Calculated properties

compound	space group	system	functional	remark	result
Ga₃Te₂S	C2/m, #12	-	optB86b-vdW	-	cell volume per atom 27.9 A^3/atom
BaBe₄SnO₇	P6₃mc, #186	-	r²SCAN+rVV10	-	mass per unit volume 5.48 g cm⁻³; decomposition energy (negative if stable) -8 meV atom⁻¹; cohesive energy 6.02 eV/atom
Ti₃Cu₄Sn₄	I-42m, #121	-	r²SCAN	-	mass per unit volume 6.80 g cm⁻³; decomposition energy (negative if stable) 34 meV atom⁻¹; cohesive energy 4.03 eV/atom
Cu₂BeSnTe₄	I-4, #82	(112) face	r²SCAN+rVV10	may be polar	surface energy σ 0.51 J/m^2